Formula; Theory; Remark; Result
monolayer WSSe (S side down) on As(0001); r2SCAN+rVV10 with HSE06 band edges; this method failed a lab check: a barrier's change between two contacts, against spectra; "barrier height ΦBn 0.352 eV; barrier height ΦBp 1.58 eV"
Cu(001) deposited on BaO-terminated BaZrO3(001) (cubic perovskite structure); r2SCAN+rVV10 with HSE06 band edges; -; barrier height ΦBn 1.40 eV
P63/mmc Ti(10-10) on C2/c GdNbO4(010); r2SCAN+rVV10 with HSE06 band edges; "this method failed a lab check: a barrier's change between two metals on one substrate; 4f levels left out"; "barrier height ΦBn 0.897 eV; barrier height ΦBp 4.29 eV"
Fm-3m Au(111) on P41212 MgAs4(101); r2SCAN+rVV10 with HSE06 band edges; this method failed a lab check: a barrier's change between two metals on one substrate; "barrier height ΦBn 0.684 eV; barrier height ΦBp 0.719 eV"